DFT results

SnMgS2 (space group Pmm2); r2SCAN meta-GGA; atomic volume 22 Å3/atom
MoTeSe (space group Pmn2_1); r2SCAN meta-GGA; Debye temperature derived from elastic moduli 377.2 K
LaLuO3 (space group P3m1); mBJ; directional harmonic mean hole mass ⟨1/mh*⟩⁻¹ 1.647 m_e
stillwellite-type PbBPO5; MACE-MPA-0 (machine-learned potential); elastic constant C44 37.67 GPa; νH 0.296; longitudinal wave velocity of the polycrystalline aggregate 5.060 km/s; isotropic aggregate VS 2.721 km/s; Debye temperature derived from elastic moduli 391.0 K
NbHf3C2N2 (space group R3m); GGA-PBEsol; formation energy -1.3 eV per atom
Pd2AsTe3 (space group P-3m1); r2SCAN meta-GGA; atomic volume 23 Å3/atom
GaAl3N3Sb (space group Cm); r2SCAN+SOC; calculated VBM–CBM gap 0.0 eV
Pt2V2S6TeSe (space group P1), ISPIN = 1; rMS-RPBEl (remark: doubtful: it includes the strain energy of another functional's geometry); energy relative to the solution obtained from ferromagnetic initial spins 262.8 meV per V atom